| Crystal | Symmetry | System | Method | Remark | Result | experiment |
|---|---|---|---|---|---|---|
| Nb₂V₃Cr | Cmmm, #65 | - | r²SCAN | - | N(E) within ~0.4 eV of EF 1.351 states/eV per atom; highest Γ-point phonon frequency of the simulation cell 278.1 cm⁻¹; mixing enthalpy with respect to Cmmm V₅Cr and Cmmm Nb₅Cr 46.14 meV per atom | - |
| Zr₄C₃P | Pm3̄m, #221 | - | GGA-PBEsol | - | N(E) within ~0.4 eV of EF 0.242 states/eV per atom; polycrystalline shear modulus in the Voigt-Reuss-Hill approximation 141.3 GPa; polycrystalline Young's modulus (Hill) 344.3 GPa; highest Γ-point phonon frequency of the simulation cell 507.0 cm⁻¹; mixing enthalpy with respect to Fm3̄m ZrC and Fm3̄m ZrP 199.7 meV per atom; ν_VRH 0.218 | - |
| TiRh3 | R-3m | - | optB88-vdW | - | N(E) within ~0.4 eV of EF 0.903 states/eV per atom | - |
| Y₆Ag₃AuIn₂ | I4mm, #107 | - | HSEsol | - | N(E) within ~0.4 eV of EF 0.514 states/eV per atom; mixing enthalpy with respect to P4/mmm Y₃Ag₂In and P4/mmm Y₃Au₂In -3.273 meV per atom | - |
| Ti₂NbMo₃ | Pm, #6 | - | SOGGA | - | N(E) within ~0.4 eV of EF 0.920 states/eV per atom | - |
| NiAl₂ | Fm3̄m, #225 | - | MS1 | doubtful | N(E) within ~0.4 eV of EF 0.372 states/eV per atom | - |
| Mg₃Y₆Al₂In | Immm, #71 | - | AM05 | - | N(E) within ~0.4 eV of EF 0.648 states/eV per atom | - |
| Sc4Au4Cu3Ag | I4mm | - | GGA-PBEsol | - | N(E) within ~0.4 eV of EF 0.360 states/eV per atom; polycrystalline shear modulus in the Voigt-Reuss-Hill approximation 48.58 GPa; polycrystalline Young's modulus (Hill) 129.2 GPa; highest Γ-point phonon frequency of the simulation cell 259.0 cm⁻¹; mixing enthalpy with respect to P4/mmm ScAuAg and P4/mmm ScAuCu 8.822 meV per atom; ν_VRH 0.329 | - |
| HfNb₄Mo | Amm2, #38 | - | HSE | - | N(E) within ~0.4 eV of EF 0.888 states/eV per atom; highest Γ-point phonon frequency of the simulation cell 224.3 cm⁻¹; mixing enthalpy with respect to Cmmm Hf₅Mo and Cmmm Nb₅Mo 49.68 meV per atom | - |
| Ti₃WAl₂ | P4/mmm, #123 | - | r²SCAN | - | N(E) within ~0.4 eV of EF 0.650 states/eV per atom | - |
| BaSr3Co2Pd2N2 | Fmmm | - | GGA-PBEsol | - | N(E) within ~0.4 eV of EF 0.467 states/eV per atom; polycrystalline shear modulus in the Voigt-Reuss-Hill approximation 36.12 GPa; polycrystalline Young's modulus (Hill) 93.39 GPa; highest Γ-point phonon frequency of the simulation cell 867.8 cm⁻¹; ν_VRH 0.293; longitudinal sound velocity vl (polycrystalline) 4.445 km s⁻¹ | - |
| In₂Ga₄AsN₃Sb₂ | P1, #1 | - | r²SCAN | - | N(E) within ~0.4 eV of EF 0.087 states/eV per atom; mixing enthalpy with respect to Cm InGa₂As₂Sb and Cm InGa₂N₂Sb 19.08 meV per atom | - |
| LaPt5 | Cmmm | - | HSE | - | N(E) within ~0.4 eV of EF 0.524 states/eV per atom | - |
| Sc₃Ir₂Tl | P4/mmm, #123 | - | GGA-PBEsol | - | N(E) within ~0.4 eV of EF 0.500 states/eV per atom; highest Γ-point phonon frequency of the simulation cell 315.4 cm⁻¹ | - |
| Y₂Co₃Ge | R3̄m, #166 | - | HSE | - | N(E) within ~0.4 eV of EF 0.493 states/eV per atom; polycrystalline shear modulus in the Voigt-Reuss-Hill approximation 47.37 GPa; polycrystalline Young's modulus (Hill) 126.8 GPa; stiffness matrix element C11 223.0 GPa; stiffness matrix element C12 61.22 GPa; stiffness matrix element C13 94.28 GPa | - |
| Zr₈AgAuGa₂ | P422, #89 | - | GGA-PBEsol | - | N(E) within ~0.4 eV of EF 1.144 states/eV per atom; mixing enthalpy with respect to I422 Zr₄AgGa and I422 Zr₄AuGa 1.007 meV per atom | - |
| L10 IrMn | P4/mmm | +3.6% shear strain between [110] and [001] | HSE | - | N(E) within ~0.4 eV of EF 0.780 states/eV per atom; maximum local spin moment 4.181 μB; strain energy 6.721 meV per atom; shear stress 4.132 GPa | - |
| Nb₂NiAl₃ | P6₃/mmc, #194 | - | r²SCAN | - | N(E) within ~0.4 eV of EF 0.460 states/eV per atom | - |
| La₂Ti₄PdRh₃ | Amm2, #38 | - | optB88-vdW | - | N(E) within ~0.4 eV of EF 0.908 states/eV per atom | - |
| Ni₅PdSn₂ | I4/mmm, #139 | - | r²SCAN | - | N(E) within ~0.4 eV of EF 0.763 states/eV per atom; mixing enthalpy with respect to Pm3̄m Pd₃Sn and Pm3̄m Ni₃Sn 37.20 meV per atom | - |
| Hf₃Rh₆Zn₂Ga | Immm, #71 | - | r2SCAN+rVV10 | - | N(E) within ~0.4 eV of EF 0.436 states/eV per atom | - |
| La₂Fe₂AlSiC | Cm, #8 | - | HSE | - | N(E) within ~0.4 eV of EF 0.265 states/eV per atom; polycrystalline shear modulus in the Voigt-Reuss-Hill approximation 53.01 GPa; polycrystalline Young's modulus (Hill) 132.1 GPa; highest Γ-point phonon frequency of the simulation cell 819.3 cm⁻¹; mixing enthalpy with respect to C2/m La₂Fe₂Al₂C and C2/m La₂Fe₂Si₂C -13.88 meV per atom; ν_VRH 0.246 | - |
| VRuCo₂ | P4/mmm, #123 | - | r²SCAN | - | N(E) within ~0.4 eV of EF 0.917 states/eV per atom; highest Γ-point phonon frequency of the simulation cell 306.5 cm⁻¹ | - |
| MnCo₂Sn | P4/mmm, #123 | - | SCAN+rVV10 | - | N(E) within ~0.4 eV of EF 0.661 states/eV per atom; spin polarization ratio near the Fermi energy -5.99 %; maximum local spin moment 3.465 μB | MnCo2Sn (L2_1, Fm-3m): ordered moment 4 μB (for Mn) |